Calculated properties

formula; system; method; remark; result
the reaction (CH3)3CNH2* → (CH3)3CNH* + H* on Mo(110) precovered with 10.7 O per nm²; 1.12 nm² cell; optB88-vdW//rev-vdW-DF2; "the same calculation in rev-vdW-DF2 missed its lab check on clean surfaces' barriers; the layer has a lower arrangement that the search missed; the barrier may be too high, as the path starts above the reactants' lowest state; the layer rearranges into a higher form than its reference, and a lower one may exist; any barrier to entering the layer is left out"; energy of the transition state relative to the gas-phase reactant -0.13 eV
gaseous HfCl3(OSiH3); name: trichloro(siloxo)hafnium; G0W0@ωB97X-D3(BJ)//ωB97X-D3(BJ); not checked against measurements; "binding energy of occupied level 7 (counted from the highest, with levels of like energy grouped) 14.4 eV; binding energy of occupied level 8 (counted from the highest, with levels of like energy grouped) 15.4 eV; binding energy of occupied level 9 (counted from the highest, with levels of like energy grouped) 18.8 eV; binding energy of occupied level 10 (counted from the highest, with levels of like energy grouped) 24.8 eV; binding energy of occupied level 11 (counted from the highest, with levels of like energy grouped) 30.4 eV"
a Ge dangling bond (backed by two Si and one Ge) near the interface of SiO2 on relaxed Si0.25Ge0.75(001); 0.9 Å into the Si0.25Ge0.75 from interface 1, total charge 0, reaction: Ge-H + H′2 → Ge-H′ + HH′; HSE; "one path at one site in one model; this method missed its lab check"; "energy of the initial state relative to the neutral passivated site alone and H2 in the gas 0.05 eV; energy of the transition state relative to the neutral passivated site alone and H2 in the gas 3.07 eV"
oxygen vacancy near the a-HfO2/a-SiO2 interface; 2.9 Å into the amorphous HfO2 from interface 2, total charge +1, reaction: H in the O vacancy → the vacancy + H on a nearby anion; r²SCAN; "one path at one site in one model; not checked against measurements"; forward barrier 3.30 eV
GaP (gallium phosphide); phosphorus self-interstitial (P(i)), net spin moment: 1 μB for charge 0, 0 μB for charge -1; HSE; such values missed their lab check; emission width at 0 K (hole capture at charge -1) 0.13 eV
thermal ALD of CuAl on Al/Cu-terminated η2-CuAl(001) (axes b < c < a) from [CuCl]3, then Al(C2H5)3; doses: 10 Pa for 2 s then 100 Pa for 10 s, with 5 s purges; a mean-field microkinetic model on RPBE//rev-vdW-DF2 (worse than guessing on published processes); "this model missed its lab check; growth may be false or begin too cold, as the functionals may put it too far downhill; growth from the precursor alone may be false; saturation is unsure, as dense layers rebuild the surface; self-limited growth, off the film's composition"; "net Al growth per cycle (100 °C) 0.00 atoms/nm²; net Cu growth per cycle (100 °C) 0.65 atoms/nm²; net Al growth per cycle (200 °C) 1.3 atoms/nm²; net Cu growth per cycle (200 °C) 10 atoms/nm²"
GaAs (gallium arsenide); nitrogen interstitial (N(i)), global-minimum configuration found for each charge state; HSE; "the spin is unsure; a charge isn't stable at this strain"; change in formation energy at +2% biaxial strain in the (001) plane in the most favourable orientation (charge +1, Fermi level at the valence band top) -145 meV
amorphous 1:4:1 indium-gallium-zinc oxide; "Ga atom (with a share of the trapped electrons; neighbours O at 1.93, 1.95 and 2.14 Å; H at 1.80 Å; nearest metal Ga at 2.47 Å; 1.28 Å from the defect) at an O vacancy holding one H (charge -1; as H on metal; the missing O was bonded to 2 Ga and 1 Zn; nearest metals Ga at 1.3 Å, Ga at 1.7 Å, Zn at 2.1 Å, Ga at 3.0 Å and Ga at 3.5 Å)"; r²SCAN; "not checked against measurements; a learned potential made the glass; metals trap two of the electrons, and in HSE06 such forms are almost never as stable as charge +1; without the cell's charged background, about 0.2 eV higher per unit of positive charge; with the core hole its sign may differ"; "initial-state Ga 1s binding-energy shift (relative to its element's mean in the defect-free film) 0.06 eV; initial-state Ga 1s binding-energy shift (relative to the same atom without the defect) 0.04 eV"